Within r2SCAN with HSE06 band edges, platinum on the silicon site in hafnon (HfSiO4) (in the growth that favours it most, with chemical potentials relative to the elements of 0 eV for Pt and -7.1 eV for Si) (remark: not checked against measurements) is found to have a formation energy ΔE_f with the Fermi level at the center of the bandgap of 3.73 eV.
the gas-phase MeCp protonolysis Rh(MeCp)(1,3-cyclohexadiene) + CH3OH → Rh(CH3O)(1,3-cyclohexadiene) + MeCpH (MeCpH: 1-methylcyclopentadiene, chd: 1,3-cyclohexadiene) was studied in transition-state theory with Eckart tunneling on ωB97M-V//ωB97X-D3(BJ) (remark: this method missed its lab check on rates), where its log₁₀ reaction probability per collision (100 °C, high-pressure limit) equals -24.1, its log₁₀ reaction probability per collision (200 °C, high-pressure limit) equals -19.8, its log₁₀ reaction probability per collision (300 °C, high-pressure limit) equals -17.1 and its log₁₀ reaction probability per collision (400 °C, high-pressure limit) equals -15.3.
COOH adsorbed on Ru(10-15) precovered with 5.9 C2H5 per nm² (1.35 nm² cell) was studied in RPBE//rev-vdW-DF2 (remark: the same calculation in rev-vdW-DF2 missed its lab check on clean surfaces; the layer rearranges into a higher form than its reference, and a lower one may exist; the layer has a lower arrangement that the search missed; the search may have missed a lower arrangement of the layer), where its formation energy relative to H2O(g), CH4(g) and H2(g) equals 2.78 eV and its adsorption energy penalty vs. the clean surface (positive = weaker binding) equals 1.29 eV.
An ordered monolayer of the amine C8H19N (R-NH2 → RNH2*, R = octyl) on bare NiAl(110) was studied in rev-vdW-DF2 (remark: not checked against measurements; a small difference, which magnifies errors), where its ΔE per added molecule (3.46 → 4.33 molecules/nm², ΔE < 0 favorable) equals -1.2 eV.